elementary step IrF* → Ir* + F* on Ir(111) in the presence of 3.9 preadsorbed N* per nm², slab cell with a surface area of 1.03 nm² / optB88-vdW//rev-vdW-DF2 (remark: the same calculation in rev-vdW-DF2 missed its lab check on clean surfaces' barriers) / reaction barrier measured from the adsorbed reactant 1.42 eV / reverse barrier referenced to the products adsorbed separately 0.42 eV / ΔΔE_TS (covered − clean, each vs. gas phase) 0.75 eV
Y$_{2}$O$_{3}$(111) (bixbyite, fluorinated, bridging F at 3.1 nm⁻²), O atom (in C5H7O2; bonded to C, and to 2 Y of the surface) of reacted acetylacetone (enol) (split into C5H7O2 (on Y) and H (on O)), adsorbate coverage of 0.52 per nm² / r2SCAN+rVV10 (remark: other products may be lower) / oxygen–carbon bond length 1.29 Å / length of the shortest bond from oxygen to surface yttrium 2.55 Å / maximum O–Y bond distance to the substrate 2.59 Å / perpendicular height above the outermost heavy atom of the adsorbate-free substrate 0.1 Å
vacuum-separated ZrO$_{2}$ (100) slab containing 6 cation planes and constructed from the non-centrosymmetric orthorhombic structure (space group Pca2_1), polar axis c, 1 by 2 supercell, bare, Sn_Zr doping at 1 per 51 Å² cell, dopants in the subsurface cation layer / LDA on r2SCAN+rVV10 geometries (remark: the same calculation in r2SCAN+rVV10 missed its lab check; the doped film is only metastable with the dopants in the middle) / segregation energy from the film's middle (negative if favorable) -0.079 eV per Sn
perovskite cell of 8 CaTiO$_{3}$ units with 1 of its titanium atoms replaced by cerium, stress-free, space group P1, pseudocubic axes a ≤ b ≤ c / PBEsol on r2SCAN+rVV10 geometries (remark: not checked against measurements) / ⟨Z*$_{aa}$⟩ of Ce 5.78 e / mean Born charge of cerium in the b direction 5.81 e / mean Born effective charge Z*$_{cc}$ of Ce 5.95 e / ⟨Z*$_{aa}$⟩ of O -2.90 e / mean Born charge of oxygen in the b direction -2.88 e / mean Born effective charge Z*$_{cc}$ of O -2.86 e
ScF3(100) at its sixfold site, reaction Sc* + 3 F* + 2 Si(CH3)3(OCH3)(g) → Sc vacancy + ScF(OCH3)2(g) + 2 SiF(CH3)3(g) at a top Sc atom (originally bonded to 6 F), 1.62 nm² cell / ωB97M-V//r2SCAN+rVV10 (remark: r2SCAN+rVV10 missed its lab check on which materials etch; includes a rearrangement of the surface; the vacancy's form may be peculiar to r2SCAN+rVV10) / energy of the overall reaction per atom removed 4.57 eV
single Mo adatom on the Cu(100) surface alloy with 25 at.% Cr in the outermost layer / RPBE (remark: the same calculation in r2SCAN+rVV10 missed its lab check on metal adatoms; functionals disagree on its spin; the added element's arrangement is assumed) / adsorption energy relative to the free atom (negative = bound) -3.203 eV
bare zinc-blende ZnS(110), etch step *SH + *SH → *S + H2S(g) (H2S forming from SH and a neighbouring SH; once the site has reacted with 2 HBr), 1.22 nm² cell / RPBE//r2SCAN+rVV10 (remark: not checked against measurements; the initial surface may have a lower form) / activation energy 0.97 eV / reverse activation barrier relative to the adsorbed products 0.93 eV
loss of one H atom from adsorbed HCOOH to the Rh(211) surface, leaving COOH* and H*, at a chlorine precoverage of 5.6 atoms per nm², slab cell with a surface area of 1.07 nm² / rev-vdW-DF2 (remark: this method missed its lab check on clean surfaces' barriers; the barrier may be too high, as the path starts above the reactants' lowest state; any barrier to entering the layer is left out) / E$_{a}$,app (from the gas-phase reactant) 0.03 eV